Formula; Symmetry; Case; Theory; Mean atomic volume [Å³/atom]
CeSnO4; P4/mmm; 1 + 1 superlattice; LDA; 11.9